At the r²SCAN level, Ba2SnGe (space group Amm2) (+2.25% biaxial strain in the (001) plane) (remark: without LO-TO splitting) shows a highest zone-center phonon frequency of 156 cm⁻¹.
At the r²SCAN level, tetragonal Ga2Te3 (gallium sesquitelluride) (space group I4_1md, #109) (+0.75% equibiaxial strain in (001)) (remark: without LO-TO splitting) shows a highest zone-center phonon frequency of 252 cm⁻¹.
At the EAM (force field) level, trigonal MoCo2Au2 intermetallic (space group P-3m1, #164) (remark: without LO-TO splitting) shows a highest zone-center phonon frequency of 244 cm⁻¹.
At the GGA-PBEsol level, NbVAu2 (space group P4/mmm) (+0.75% biaxial strain in the (110) plane) (remark: without LO-TO splitting) shows a highest zone-center phonon frequency of 213 cm⁻¹.